According to PBEsol ΔSCF on r2SCAN+rVV10 geometries, a Cl atom (in Cl4W; bonded to W, and to Hf of the surface; Cl-W 2.64 Å, Cl-surface Hf 2.59 Å) of the adsorbed product of the step O-H* + WCl5 → O-WCl4* + HCl on hydroxyl-covered monoclinic HfO$_2$(-111) with OH densities of 2.3 nm⁻² (terminal) and 2.3 nm⁻² (bridging) (coverage 0.76 per nm²) (remark: not checked against measurements; the product may have lower forms) has a Cl 2p3/2 binding energy shift relative to Cl bonded to H in gas-phase HCl of -3.70 eV.
According to optB88-vdW//rev-vdW-DF2, CH$_3$CH* dissociation into CH$_3$* and CH* on the Al/Ru-terminated RuAl(110) surface (remark: not checked against measurements) has an energy of reaction with all species adsorbed separately of -0.22 eV.
According to PBEsol at r2SCAN's lattice, Al on Y's site next to Si on Y's site in cubic Y2O3 in Ia-3 (charge +1, C1 symmetry, local vibrational mode: the 3rd highest of 5, mainly a stretch of O-Si) (remark: its lab check passed, but had no case like this) has a harmonic frequency of 736 cm^-1.
According to hybrid DFT (HSE06), an Au-for-Al substitution ($\mathrm{Au_{Al}}$) in aluminum nitride (AlN) (net spin 3 μB at charge +1 and 2 μB at charge 0) (remark: such energies were too low in their lab check) has a vertical emission energy for radiative capture of an electron by the defect in charge state +1 of 3.89 eV, a Franck-Condon photoionization energy for electron release from charge 0 of 4.95 eV, a vertical emission energy for recombination of a valence band hole with the defect in charge state 0 of 0.64 eV and an E$_{abs}$ for hole photoemission to the valence band from q = +1 (vertical) of 1.70 eV.
At the DFT (r2SCAN) level, an O atom (bonded to 2 Ga and 1 Zn; 3.07 Å from the defect) at an O vacancy holding one H (charge +1; as H on metal; the missing O was bonded to 1 Ga and 2 Zn; nearest metals Ga at 1.8 Å, Zn at 1.9 Å, Zn at 2.6 Å, Zn at 3.4 Å and Ga at 3.4 Å) in gallium zinc oxide (amorphous, 1 Ga per 2 Zn) (remark: such values missed their lab check; a learned potential made the glass) shows a ¹⁷O NMR quadrupolar coupling parameter C_Q of 4.55 MHz and a η$_Q$ of 0.59.
According to PBE0-D3(BJ)//ωB97X-D3(BJ), the reactant-side complex (gas-phase protolysis, Al(CH$_3$)$_2$(NH$_2$) + NH$_3$ → Al(CH$_3$)(NH$_2$)$_2$ + CH$_4$) (singlet) (remark: not checked against measurements) has a relative enthalpy at 298 K (vs. separated reactants) of -84.6 kJ/mol.
According to DFT (PBEsol), the band of the Si-O stretch of OH bonded to Si (the lower in wavenumber of 2 such; 3 modes per cell) at the reacting site before the step O-H* + HfCl4 → O-HfCl3* + HCl on α-quartz SiO$_2$(10-10) with 7.6 vicinal silanols per nm² (1.3 nm² cell) has a mean bond distance of the stretching bonds of 1.645 angstrom.
According to r2SCAN ΔSCF on r2SCAN+rVV10 geometries, a C atom (in C6H18HfN3; bonded to 3 H and N; C-N 1.46 Å; one of 4 alike) of the adsorbed product of the step Hf(NMe2)3* → Hf(NMe2)2* + NMe2* (earlier: Hf(NMe2)4 dissociates at its bond to NMe2) on clean Ge(100)-p(2×2) with buckled dimers (coverage 0.78 per nm²) (remark: its lab check passed, but had no case like this; the product may have lower forms) has a C 1s core ionization energy (relative to the vacuum level of the surface with no adsorbate, calibrated using one experimental peak) of 291.33 eV.
According to harmonic transition-state theory on optB88-vdW//rev-vdW-DF2, the elementary step RuF5* → RuF4* + F* on RuSi(110) (CsCl structure, Ru/Si termination) precovered with 6.2 Cl nm⁻² (slab cell with a surface area of 0.97 nm²) (remark: the same calculation in rev-vdW-DF2 missed its lab check on clean surfaces' barriers; the saddle has no imaginary mode on a rigid slab; the surface itself rearranges; the search may have missed a lower arrangement of the layer; may be too fast, as any rise to the separated fragments isn't counted) has a log10 γ (reaction probability per gas-phase collision with the surface, no blocking by the layer, 300 °C) of 0.0.
At the hybrid DFT (HSE06) level, the Ge–Fe complex ($\mathrm{Ge_{Ga}}$–$\mathrm{Fe_{Ga}}$) in monoclinic gallia (charge +1, spin 5/2, on the Ga site with 4 O at a mean 1.84 Å and the Ga site with 6 O at a mean 2.00 Å, about C1 symmetry, nucleus: O with 3 Ga at 1.87 to 2.09 Å and 1 Fe at 2.05 Å, 2.05 Å from the atom with the most spin) shows a ¹⁷O Fermi contact term of -9.98 MHz, a ¹⁷O anisotropic hfi parameter (A∥ − a)/2 of -2.87 MHz, a C$_Q$(¹⁷O) of -2.60 MHz, a quadrupolar asymmetry parameter η$_Q$ of 0.35, a Voronoi atomic spin population ρ of 0.088 electrons and a PAW-sphere s spin population of the atom of 0.006 electrons.
According to transition-state theory with Eckart tunneling on ωB97M-V//ωB97X-D3(BJ), the gas-phase protolysis Pt(CH3O)(CH3)2Cp + CH3OH → Pt(CH3O)2(CH3)Cp + CH4 (remark: this method missed its lab check on rates; part of the path wasn't followed, so the barrier may be higher) has a common logarithm of the limiting high-pressure reaction probability per collision at 100 °C of -28.0, a common logarithm of the limiting high-pressure reaction probability per collision at 200 °C of -23.3, a common logarithm of the limiting high-pressure reaction probability per collision at 300 °C of -20.2 and a common logarithm of the limiting high-pressure reaction probability per collision at 400 °C of -17.9.
According to r2SCAN with a full core hole, an O atom (neighbours Ga at 1.84 Å (which has 4 O), Ga at 2.00 Å (5 O), Zn at 2.05 Å (4 O), Zn at 2.18 Å (5 O)) in amorphous In-Ga-Zn oxide (In:Ga:Zn = 3:2:1) (defect-free, quenched sample 7, 1 eV broadening, energy scale calibrated to ZnO's measured peak) (remark: such values missed their lab check; a learned potential made the glass) has an O K-edge absorption onset at a cross section of 0.25 Mb of 532.50 eV, a center of mass of the O K-edge XAS spectrum between 528 and 548 eV of 538.76 eV, an E$_{peak}$ (O K-edge XAS, peak 1 of 2) of 535.3 eV and an energy of the 2nd of 2 peaks in the O K-edge XANES of 538.3 eV.
At the CCSD(T)//ωB97X-D3(BJ) level, the gas-phase dissociative ionization e⁻ + NiCl2(OMe2) → NiCl(OMe2)⁺ + Cl + 2 e⁻ (remark: not checked against measurements) shows a thermodynamic threshold energy at 0 K of 10.96 eV.
According to r2SCAN with HSE06 band edges, a Na-for-Ta substitution ($\mathrm{Na_{Ta}}$) in ferroelectric lithium tantalate in R3c, no. 161 (remark: the host's gap is unsure; the carriers probably lie mostly on the host's atoms) has a (0/4−) charge transition level above the VBM of 1.82 eV and a (0/4−) charge transition level below the CBM of 3.62 eV.
At the r2SCAN with semicore states level, a Zn atom (bonded to 5 O at 1.97 to 2.46 Å) in amorphous In-Ga-Zn-O (In:Ga:Zn = 2:1:2) (defect-free, quenched sample 7) (remark: such values missed their lab check; a learned potential made the glass) shows a ⁶⁷Zn quadrupolar coupling constant C_Q of -19.0 MHz.
According to hybrid DFT (HSE06), an O vacancy near the interface of HfO$_2$/SiO$_2$ on the (001) surface of Si (0.1 Å into the amorphous SiO2 from interface 3, the second interface of SiO2 with HfO2, at a site bonded to 3 Hf) (remark: one site in one model) has a net spin moment, q = +1 of 1 μ_B, a d(Hf–Hf), shortest across the vacancy in the +1 charge state of 3.21 angstrom and a maximum Hirshfeld spin moment on a single atom (Hf), charge state +1 of 0.51 μ_B.
At the HSE06 on r2SCAN geometries level, a Zn atom (with a share of the trapped electrons; neighbours O at 1.94, 2.10 and 2.13 Å; nearest metal Zn at 2.38 Å; 1.65 Å from the defect) at an O vacancy (charge 0; the missing O was bonded to 4 Zn; nearest metals Zn at 1.6 Å, Zn at 1.7 Å, Zn at 1.9 Å, Zn at 2.4 Å and Zn at 3.1 Å) in gallium zinc oxide (amorphous, 1 Ga per 5 Zn) (remark: such values missed their lab check; a learned potential made the glass) shows a ⁶⁷Zn quadrupolar coupling constant C_Q of -25.7 MHz and a η$_Q$ of 0.70.
At the r2SCAN with semicore states level, a Zn atom (bonded to 4 O at 1.92 to 2.08 Å) in gallium zinc oxide (amorphous, 1 Ga per 1 Zn) (defect-free, quenched sample 4) (remark: such values missed their lab check; a learned potential made the glass) shows a ⁶⁷Zn quadrupolar coupling constant C_Q of 24.8 MHz.
According to r2SCAN-D4/SMD//B3LYP-D4 with no outer waters, the aqueous conversion of [Sn(C6H4O2)(OH)]⁻ (distorted trigonal pyramidal, singlet, ligand bound by 2 phenolic O) to [Sn(C6H5O2)(OH)2]⁻ (trigonal pyramidal, singlet, ligand bound by 1 phenolic O, protonated at phenolic O) (balanced by liquid water; ligand, in any protonation state: catecholate) (remark: not checked against measurements) has a standard-state Gibbs free energy change (25 °C) of 27.8 kJ/mol.
At the B3LYP-D4/C-PCM level, the third transition state in the aqueous cleavage of the Si-N bond of Si(NH2)2-NH in the ring Si(NH2)2NH(SiH2NH)3 (a cluster model of silicon nitride) by H3PO4 (3 further explicit waters, etchant at 1 mol/L, associative path; at this point: Si-N breaks) shows a Si–N(leaving group) distance of 2.722 angstrom and an imaginary-mode frequency ν$_i$ (magnitude) of 80 cm^-1.
According to ωB97M-V/C-PCM//B3LYP-D4, the aqueous cleavage of the Si-N bond of Si(OH)2F-NHSiH3 (a cluster model of silicon nitride) by H2PO4⁻ (3 further explicit waters, etchant at 1 mol/L, associative path) (remark: this method missed its lab check) has a reactant-complex free energy at 25 °C, referenced to the free reactants of -6.5 kJ/mol, a Gibbs free energy of the first transition state (Si-O bond formation) relative to the separated reactants at 25 °C of 10.2 kJ/mol, a free energy of intermediate 1 (adduct) at 25 °C with respect to the separated reactants of -2.8 kJ/mol, a ΔG(separated reactants → TS2) at 25 °C (H transfer) of 41.6 kJ/mol, a relative Gibbs energy of the adduct INT2 (25 °C, separated reactants as zero) of -1.0 kJ/mol and a Gibbs free energy of TS3 (Si-N bond cleavage) relative to the separated reactants at 25 °C of 4.6 kJ/mol.
At the r2SCAN+rVV10 level, a free-standing (111) slab of monoclinic (P21/c) HfO$_2$ with 6 cation layers (bare, doped with 1 Ti for Hf per 49 Å² cell, dopants in the second cation layer) (remark: not checked against measurements; the k-mesh can miss a band edge) shows an ionization potential (IP) at the face nearest the dopants of 7.18 eV, an IP (far surface) of 7.05 eV, an electron affinity (EA) at the face closest to the dopants of 3.95 eV, an electron affinity (EA) at the face farther from the dopants of 3.82 eV and a calculated band-gap energy (counting any surface states) of 3.24 eV.
At the hybrid DFT (HSE06) level, a Mn-for-La substitution ($\mathrm{Mn_{La}}$) in A-lanthanum(III) oxide (charge -1, spin 5/2, about C3v symmetry, nucleus: O with 1 Mn at 2.08 Å and 3 La at 2.41 to 2.48 Å, 2.08 Å from the atom with the most spin, mean of 3 alike) shows a ¹⁷O Fermi contact term of -4.14 MHz, a ¹⁷O anisotropic hfi parameter (A∥ − a)/2 of 0.40 MHz, a C$_Q$(¹⁷O) of -1.53 MHz, a quadrupolar asymmetry parameter η$_Q$ of 0.59, a Voronoi atomic spin population ρ of 0.064 electrons and a PAW-sphere s spin population of the atom of 0.002 electrons.
According to DFT (PBEsol), wurtzite Al0.75Sc0.25N with Hf on 6.25% of the cation sites and compensating vacancies on 2.08% of the cation sites ((0001) film at +1% biaxial strain, one quasi-random Al32Sc12Hf3N48 cell, uniform polarization reversal through the layered hexagonal structure) (remark: not checked against measurements) has an activation barrier for ferroelectric switching of 108.1 meV per formula unit, a ΔE(reversed − initial), same dopant site occupancy of 8.0 meV per formula unit and a ½ΔP on switching, c-axis component of 91.3 μC cm⁻².
At the optB88-vdW on rev-vdW-DF2 geometries level, an ordered monolayer of the sulfonic acid C10H5F17O3S (R-SO3H → RSO3* + H*, R = 1H,1H,2H,2H-perfluorodecyl, H* on a surface anion) on bare (10-10) surface of GaN (3.04 molecules per nm², 1 per cell) (remark: not checked against measurements) shows a monolayer formation energy per molecule from the uncoated substrate and the vapor (negative values favorable) of -5.12 eV.
At the r2SCAN molecular dynamics level, one impact of a neutral 50 eV Kr atom on Cl-terminated Si(100)-(2×1) (one Cl per dimer atom) (incident along the normal, on a line that passes 1.91 Å from Si 1.2 Å below the top and 0.14 Å from Si 2.5 Å below the top, slab at 0 K, depths below the host's highest atom, negative above it) (remark: one trajectory, not a mean) shows a potential energy change at 38 fs of 1.65 eV, a potential energy change at 44.3 fs of 3.82 eV, a potential energy change at 58.2 fs of 17.97 eV, a potential energy change at 117 fs of 21.05 eV, a potential energy change at 316.2 fs of 17.74 eV and a potential energy change at 583.2 fs of 14.60 eV.
At the rev-vdW-DF2 level, Nb(cyclo[CCHCHCHCH]) adsorbed on Si-terminated NbSi2(10-12) precovered with 15.6 Si per nm² (1.53 nm² cell) (remark: the surface itself rearranges; the layer rearranges into a lower form than its reference; the layer has a lower arrangement that the search missed; the layer is metastable) shows a nearest-neighbour Nb_ads–Si_surf distance of 2.54 angstrom, a nearest-neighbour C_ads–Si_surf distance of 1.88 angstrom, a longest Nb–C bond in the adsorbed species of 2.45 angstrom and a max. C-C bond length (adsorbate) of 1.45 angstrom.
At the optB88-vdW//rev-vdW-DF2 level, NH$_3$(ads) → NH$_2$(ads) + H(ads) on Ir(211) at a CH$_2$CHCH$_2$ precoverage of 1.8 nm⁻² (1.09 nm² cell) (remark: the same calculation in rev-vdW-DF2 missed its lab check on clean surfaces' barriers; any barrier to entering the layer is left out) shows a transition-state energy referenced to the vapour-phase reactant of -0.19 eV.
According to rev-vdW-DF2, HfF$_3$ on Hf/N-terminated HfN(100) has a nearest-neighbour Hf_ads–N_surf distance of 2.21 angstrom, a shortest Hf-Hf bond length at the adsorbate/surface interface of 3.25 angstrom, a nearest-neighbour F_ads–Hf_surf distance of 2.16 angstrom and a longest Hf–F bond in the adsorbed species of 2.07 angstrom.
According to transition-state theory on rev-vdW-DF2//r2SCAN+rVV10, the reaction OMe* + H* → MeOH (ligand's removal by adsorbed hydrogen; following MeOH → OMe* + H*) on Ta(110) surface, no adsorbates or surface termination groups (1.23 nm² cell) (remark: not checked against measurements; the products lie above the transition state) has a lg(k/s⁻¹) at 100 °C of -19.9, a lg(k/s⁻¹) at 200 °C of -12.8, a lg(k/s⁻¹) at 300 °C of -8.2 and a lg(k/s⁻¹) at 400 °C of -5.0.
At the DD-r2SCAN level, a Nb-for-In substitution ($\mathrm{Nb_{In}}$) in indium(III) phosphide (InP) (net spin 0 μB at charge +2 and 1 μB at charge +1) (remark: such values missed their lab check) shows a Franck–Condon relaxation energy in charge state +2 after a vertical transition from charge state +1 of 0.16 eV, a Huang–Rhys factor S for relaxation in charge state +2 from the geometry of charge state +1 of 6.5, a 1D effective phonon energy ħΩ, charge +2, +2/+1 CCD of 23 meV, a Franck–Condon relaxation energy in charge state +1 after a vertical transition from charge state +2 of 0.16 eV, a Huang–Rhys factor S for relaxation in charge state +1 from the geometry of charge state +2 of 6.4 and a 1D effective phonon energy ħΩ, charge +1, +2/+1 CCD of 23 meV.
According to LC-ωPBE-D3(BJ)/SMD//B3LYP-D4, the aqueous oxidation of the Si-Si bond of SiF-Si at a corner of a ten-atom cage cut from silicon and capped with H, as on a (111) face (a cluster model of silicon) by H2SO5 (3 further explicit waters, etchant at 1 mol/L, its parts already together, one-step oxidation) (remark: this method missed its lab check) has a Gibbs free energy barrier at 25 °C (largest rise from the reactants or any preceding minimum) of 128.1 kJ/mol and a log10 of the Eyring rate constant per bond (s⁻¹) at 25 °C and 1 M preassociated etchant of -9.6.